Relaxed structures from a DFT study of AlH(hfac) adsorbed on Cu(111)

They can include metastable forms and reference structures, such as a clean host or a free molecule. Learned potentials proposed many of the starting structures, and made any amorphous part.

A slab (AlC5Cu100F6H2O2), relaxed in rev-vdW-DF2 with the first 50 atoms held:
116
Lattice="12.7551 0 0 -6.3776 11.0463 0 0 0 25" pbc="T T F"
Cu 1.275 0.736 6
Cu 3.826 0.736 6
Cu 6.378 0.736 6
Cu 8.929 0.736 6
Cu 11.48 0.736 6
Cu 0 2.946 6
Cu 2.551 2.946 6
Cu 5.102 2.946 6
Cu 7.653 2.946 6
Cu 10.204 2.946 6
Cu -1.276 5.155 6
Cu 1.275 5.155 6
Cu 3.826 5.155 6
Cu 6.378 5.155 6
Cu 8.929 5.155 6
Cu -2.551 7.364 6
Cu 0 7.364 6
Cu 2.551 7.364 6
Cu 5.102 7.364 6
Cu 7.653 7.364 6
Cu -3.827 9.573 6
Cu -1.276 9.573 6
Cu 1.275 9.573 6
Cu 3.826 9.573 6
Cu 6.378 9.573 6
Cu 0 0 8.083
Cu 2.551 0 8.083
Cu 5.102 0 8.083
Cu 7.653 0 8.083
Cu 10.204 0 8.083
Cu -1.276 2.209 8.083
Cu 1.276 2.209 8.083
Cu 3.826 2.209 8.083
Cu 6.378 2.209 8.083
Cu 8.929 2.209 8.083
Cu -2.551 4.418 8.083
Cu 0 4.418 8.083
Cu 2.551 4.418 8.083
Cu 5.102 4.418 8.083
Cu 7.653 4.418 8.083
Cu -3.827 6.628 8.083
Cu -1.276 6.628 8.083
Cu 1.275 6.628 8.083
Cu 3.826 6.628 8.083
Cu 6.378 6.628 8.083
Cu -5.102 8.837 8.083
Cu -2.551 8.837 8.083
Cu 0 8.837 8.083
Cu 2.551 8.837 8.083
Cu 5.102 8.837 8.083
Cu -0.004 1.464 10.125
Cu 2.542 1.469 10.137
Cu -1.279 3.686 10.142
Cu 1.271 3.711 10.146
Cu 5.099 5.894 10.148
Cu -1.282 8.103 10.15
Cu 3.824 8.101 10.147
Cu 5.099 10.309 10.148
Cu 5.094 1.476 10.154
Cu 7.648 1.476 10.153
Cu 10.203 1.476 10.153
Cu 3.819 3.683 10.151
Cu 6.371 3.685 10.153
Cu 8.922 3.686 10.154
Cu -2.555 5.895 10.152
Cu 0.01 5.888 10.186
Cu 2.532 5.887 10.184
Cu 7.649 5.894 10.152
Cu -3.832 8.103 10.153
Cu 1.271 8.103 10.153
Cu 6.376 8.103 10.15
Cu -5.106 10.315 10.159
Cu -2.557 10.311 10.152
Cu -0.007 10.313 10.153
Cu 2.548 10.313 10.15
Cu 1.262 0.741 12.239
Cu 3.816 0.737 12.213
Cu 6.367 0.746 12.218
Cu 8.919 0.744 12.214
Cu 11.467 0.733 12.209
Cu -0.017 2.914 12.161
Cu 2.534 2.925 12.188
Cu 5.091 2.948 12.218
Cu 10.194 2.947 12.214
Cu 7.643 2.951 12.218
Cu -1.303 5.151 12.214
Cu 3.841 5.156 12.207
Cu 6.374 5.16 12.216
Cu 8.916 5.16 12.219
Cu -2.563 7.37 12.216
Cu -0.02 7.401 12.212
Cu 2.555 7.403 12.208
Cu 5.097 7.373 12.21
Cu 7.645 7.37 12.217
Cu -3.838 9.58 12.22
Cu -1.29 9.586 12.218
Cu 1.267 9.594 12.215
Cu 3.822 9.586 12.212
Cu 6.37 9.579 12.217
Cu 1.272 5.218 12.358
H 1.295 5.364 14.038
Al 1.136 3.647 14.199
O 2.423 3.005 15.334
O -0.249 3.291 15.345
F 4.13 0.79 15.689
F 10.369 1.495 15.736
C 2.191 2.052 16.178
C -0.218 2.317 16.194
C 0.93 1.634 16.603
C 3.46 1.382 16.705
C 11.16 1.938 16.741
H 0.845 0.817 17.313
F 4.281 2.295 17.265
F 10.561 3.011 17.299
F 3.187 0.437 17.63
F 11.235 0.964 17.672

A slab (AlC5Cu100F6H2O2), relaxed in rev-vdW-DF2 with the first 50 atoms held:
116
Lattice="12.7551 0 0 -6.3776 11.0463 0 0 0 25" pbc="T T F"
Cu 1.275 0.736 6
Cu 3.826 0.736 6
Cu 6.378 0.736 6
Cu 8.929 0.736 6
Cu 11.48 0.736 6
Cu 0 2.946 6
Cu 2.551 2.946 6
Cu 5.102 2.946 6
Cu 7.653 2.946 6
Cu 10.204 2.946 6
Cu -1.276 5.155 6
Cu 1.275 5.155 6
Cu 3.826 5.155 6
Cu 6.378 5.155 6
Cu 8.929 5.155 6
Cu -2.551 7.364 6
Cu 0 7.364 6
Cu 2.551 7.364 6
Cu 5.102 7.364 6
Cu 7.653 7.364 6
Cu -3.827 9.573 6
Cu -1.276 9.573 6
Cu 1.275 9.573 6
Cu 3.826 9.573 6
Cu 6.378 9.573 6
Cu 0 0 8.083
Cu 2.551 0 8.083
Cu 5.102 0 8.083
Cu 7.653 0 8.083
Cu 10.204 0 8.083
Cu -1.276 2.209 8.083
Cu 1.276 2.209 8.083
Cu 3.826 2.209 8.083
Cu 6.378 2.209 8.083
Cu 8.929 2.209 8.083
Cu -2.551 4.418 8.083
Cu 0 4.418 8.083
Cu 2.551 4.418 8.083
Cu 5.102 4.418 8.083
Cu 7.653 4.418 8.083
Cu -3.827 6.628 8.083
Cu -1.276 6.628 8.083
Cu 1.275 6.628 8.083
Cu 3.826 6.628 8.083
Cu 6.378 6.628 8.083
Cu -5.102 8.837 8.083
Cu -2.551 8.837 8.083
Cu 0 8.837 8.083
Cu 2.551 8.837 8.083
Cu 5.102 8.837 8.083
Cu 5.096 1.477 10.149
Cu 10.2 1.478 10.149
Cu -1.282 3.686 10.14
Cu 1.27 3.693 10.111
Cu 3.826 3.687 10.136
Cu 5.1 5.893 10.149
Cu -3.832 8.102 10.149
Cu 3.822 8.102 10.15
Cu 6.375 8.102 10.147
Cu 0.012 1.463 10.173
Cu 2.531 1.465 10.169
Cu 7.648 1.476 10.152
Cu 6.375 3.685 10.151
Cu 8.922 3.685 10.154
Cu -2.557 5.895 10.152
Cu -0.003 5.891 10.16
Cu 2.544 5.89 10.159
Cu 7.65 5.892 10.15
Cu -1.279 8.103 10.154
Cu 1.271 8.103 10.153
Cu -5.106 10.328 10.185
Cu -2.557 10.313 10.156
Cu -0.005 10.314 10.153
Cu 2.547 10.314 10.152
Cu 5.1 10.312 10.153
Cu 3.836 0.747 12.212
Cu 6.372 0.744 12.218
Cu 8.916 0.743 12.215
Cu 11.451 0.744 12.205
Cu -0.006 2.99 12.178
Cu 2.541 2.994 12.164
Cu 5.091 2.955 12.21
Cu 7.644 2.951 12.218
Cu 10.198 2.954 12.212
Cu -1.29 5.169 12.218
Cu 1.266 5.163 12.244
Cu 3.825 5.17 12.213
Cu 6.37 5.158 12.214
Cu 8.919 5.158 12.219
Cu -2.556 7.364 12.218
Cu -0.006 7.369 12.219
Cu 2.541 7.369 12.216
Cu 5.09 7.364 12.211
Cu 7.644 7.36 12.211
Cu -3.819 9.553 12.213
Cu -1.278 9.578 12.22
Cu 1.267 9.579 12.215
Cu 3.811 9.575 12.214
Cu 6.351 9.552 12.21
Cu 1.267 0.688 12.36
H 1.272 0.551 14.04
Al 1.31 2.276 14.197
O -0.029 2.787 15.338
O 2.658 2.76 15.34
F -1.94 4.832 15.721
F 4.607 4.766 15.706
C 2.536 3.732 16.185
C 0.113 3.755 16.186
C 1.329 4.297 16.602
C 3.872 4.249 16.719
C -1.214 4.289 16.726
F 4.582 3.246 17.276
F 10.815 3.29 17.269
H 1.338 5.118 17.312
F 3.706 5.215 17.648
F -1.031 5.239 17.668

A slab (AlC5Cu100F6H2O2), relaxed in rev-vdW-DF2 with the first 50 atoms held:
116
Lattice="12.7551 0 0 -6.3776 11.0463 0 0 0 25" pbc="T T F"
Cu 1.275 0.736 6
Cu 3.826 0.736 6
Cu 6.378 0.736 6
Cu 8.929 0.736 6
Cu 11.48 0.736 6
Cu 0 2.946 6
Cu 2.551 2.946 6
Cu 5.102 2.946 6
Cu 7.653 2.946 6
Cu 10.204 2.946 6
Cu -1.276 5.155 6
Cu 1.275 5.155 6
Cu 3.826 5.155 6
Cu 6.378 5.155 6
Cu 8.929 5.155 6
Cu -2.551 7.364 6
Cu 0 7.364 6
Cu 2.551 7.364 6
Cu 5.102 7.364 6
Cu 7.653 7.364 6
Cu -3.827 9.573 6
Cu -1.276 9.573 6
Cu 1.275 9.573 6
Cu 3.826 9.573 6
Cu 6.378 9.573 6
Cu 0 0 8.083
Cu 2.551 0 8.083
Cu 5.102 0 8.083
Cu 7.653 0 8.083
Cu 10.204 0 8.083
Cu -1.276 2.209 8.083
Cu 1.276 2.209 8.083
Cu 3.826 2.209 8.083
Cu 6.378 2.209 8.083
Cu 8.929 2.209 8.083
Cu -2.551 4.418 8.083
Cu 0 4.418 8.083
Cu 2.551 4.418 8.083
Cu 5.102 4.418 8.083
Cu 7.653 4.418 8.083
Cu -3.827 6.628 8.083
Cu -1.276 6.628 8.083
Cu 1.275 6.628 8.083
Cu 3.826 6.628 8.083
Cu 6.378 6.628 8.083
Cu -5.102 8.837 8.083
Cu -2.551 8.837 8.083
Cu 0 8.837 8.083
Cu 2.551 8.837 8.083
Cu 5.102 8.837 8.083
Cu 2.549 1.475 10.144
Cu 5.103 1.476 10.145
Cu 10.197 1.472 10.141
Cu -1.278 3.685 10.146
Cu 1.273 3.685 10.149
Cu 8.92 3.683 10.143
Cu 0 5.896 10.147
Cu 5.117 5.863 10.145
Cu -1.283 8.105 10.146
Cu 3.793 8.121 10.09
Cu -2.557 10.312 10.144
Cu -0.007 10.313 10.147
Cu -0.005 1.475 10.153
Cu 7.646 1.478 10.152
Cu 3.826 3.683 10.153
Cu 6.374 3.7 10.178
Cu -2.56 5.894 10.15
Cu 2.558 5.897 10.157
Cu 7.627 5.894 10.194
Cu -3.843 8.095 10.171
Cu 1.262 8.107 10.152
Cu 6.395 8.124 10.155
Cu -5.121 10.31 10.183
Cu 2.547 10.314 10.153
Cu 5.11 10.304 10.182
Cu 5.024 7.386 12.034
Cu 3.822 0.743 12.208
Cu 6.369 0.735 12.212
Cu 8.923 0.735 12.212
Cu 1.28 0.776 12.208
Cu 11.461 0.773 12.205
Cu 5.086 2.932 12.206
Cu 7.647 2.932 12.206
Cu 10.204 2.945 12.198
Cu -0.002 2.964 12.214
Cu 2.546 2.958 12.212
Cu 8.948 5.141 12.188
Cu -1.27 5.162 12.202
Cu 1.269 5.162 12.21
Cu 3.817 5.157 12.219
Cu -2.546 7.372 12.206
Cu -0.011 7.372 12.211
Cu 2.526 7.376 12.206
Cu -3.811 9.589 12.209
Cu -1.28 9.581 12.212
Cu 1.26 9.582 12.217
Cu 3.802 9.567 12.23
Cu 7.652 7.372 12.261
Cu 6.38 5.131 12.424
Cu 6.379 9.642 12.362
H 6.425 9.722 14.112
Al 5.743 8.178 14.2
C 6.589 5.616 14.5
O 7.014 6.942 14.479
F 8.899 4.993 14.781
C 5.241 5.345 15.008
F 7.383 3.447 15.147
H 4.98 4.298 15.167
C 7.633 4.778 15.237
F 1.974 6.436 15.298
O 4.487 7.621 15.318
C 4.342 6.298 15.41
F 2.826 4.564 16.045
C 3.006 5.905 16.013
F 7.654 5.09 16.557
F 2.89 6.37 17.277

A slab (AlC5Cu100F6H2O2), relaxed in rev-vdW-DF2 with the first 50 atoms held:
116
Lattice="12.7551 0 0 -6.3776 11.0463 0 0 0 25" pbc="T T F"
Cu 1.275 0.736 6
Cu 3.826 0.736 6
Cu 6.378 0.736 6
Cu 8.929 0.736 6
Cu 11.48 0.736 6
Cu 0 2.946 6
Cu 2.551 2.946 6
Cu 5.102 2.946 6
Cu 7.653 2.946 6
Cu 10.204 2.946 6
Cu -1.276 5.155 6
Cu 1.275 5.155 6
Cu 3.826 5.155 6
Cu 6.378 5.155 6
Cu 8.929 5.155 6
Cu -2.551 7.364 6
Cu 0 7.364 6
Cu 2.551 7.364 6
Cu 5.102 7.364 6
Cu 7.653 7.364 6
Cu -3.827 9.573 6
Cu -1.276 9.573 6
Cu 1.275 9.573 6
Cu 3.826 9.573 6
Cu 6.378 9.573 6
Cu 0 0 8.083
Cu 2.551 0 8.083
Cu 5.102 0 8.083
Cu 7.653 0 8.083
Cu 10.204 0 8.083
Cu -1.276 2.209 8.083
Cu 1.276 2.209 8.083
Cu 3.826 2.209 8.083
Cu 6.378 2.209 8.083
Cu 8.929 2.209 8.083
Cu -2.551 4.418 8.083
Cu 0 4.418 8.083
Cu 2.551 4.418 8.083
Cu 5.102 4.418 8.083
Cu 7.653 4.418 8.083
Cu -3.827 6.628 8.083
Cu -1.276 6.628 8.083
Cu 1.275 6.628 8.083
Cu 3.826 6.628 8.083
Cu 6.378 6.628 8.083
Cu -5.102 8.837 8.083
Cu -2.551 8.837 8.083
Cu 0 8.837 8.083
Cu 2.551 8.837 8.083
Cu 5.102 8.837 8.083
Cu 5.093 1.476 10.149
Cu 10.2 1.474 10.147
Cu -1.28 3.684 10.149
Cu -0.003 5.894 10.146
Cu 2.546 5.891 10.139
Cu 3.831 8.097 10.112
Cu -2.559 10.316 10.149
Cu 5.101 10.314 10.137
Cu -0.004 1.477 10.151
Cu 2.544 1.477 10.152
Cu 7.645 1.475 10.154
Cu 1.27 3.683 10.151
Cu 3.82 3.685 10.151
Cu 6.371 3.687 10.154
Cu 8.924 3.684 10.151
Cu -2.556 5.894 10.151
Cu 5.095 5.898 10.161
Cu 7.648 5.894 10.153
Cu -3.834 8.103 10.154
Cu -1.282 8.106 10.154
Cu 1.267 8.124 10.17
Cu 6.368 8.104 10.16
Cu -5.107 10.314 10.151
Cu 0.007 10.306 10.185
Cu 2.525 10.305 10.169
Cu 1.264 0.745 12.216
Cu 3.808 0.747 12.215
Cu 11.471 0.74 12.207
Cu 6.353 0.771 12.212
Cu 8.928 0.757 12.203
Cu -0.011 2.952 12.213
Cu 2.538 2.952 12.216
Cu 5.088 2.958 12.217
Cu 7.645 2.959 12.216
Cu 10.197 2.954 12.212
Cu -1.287 5.156 12.212
Cu 1.268 5.161 12.207
Cu 3.821 5.153 12.215
Cu 6.368 5.163 12.222
Cu 8.918 5.16 12.215
Cu -2.568 7.363 12.216
Cu -0.021 7.352 12.202
Cu 2.573 7.355 12.173
Cu 5.094 7.37 12.249
Cu 7.641 7.368 12.222
Cu -3.845 9.579 12.217
Cu -1.319 9.577 12.212
Cu 3.848 9.561 12.168
Cu 6.377 9.579 12.215
Cu 1.215 9.604 12.359
H 1.079 9.664 14.039
Al 2.598 8.847 14.198
O 2.423 7.418 15.327
O 3.677 9.797 15.329
F 3.313 4.765 15.665
F 6.367 10.565 15.682
C 3.353 7.077 16.16
C 4.481 9.223 16.166
C 4.41 7.89 16.573
C 3.208 5.649 16.685
C 5.572 10.152 16.698
F 11.404 0.201 17.267
F 1.999 5.475 17.26
H 5.144 7.502 17.273
F 4.157 5.346 17.597
F 6.353 9.543 17.616
